According to revPBE, a (001) slab of rutile MoO2 (space group P4_2/mnm) (film 5.4 angstroms in thickness) has a work function of 3.84 eV. In experiments on MoO2 (P21/c), the work function is 5.9 eV (photoemission spectroscopy).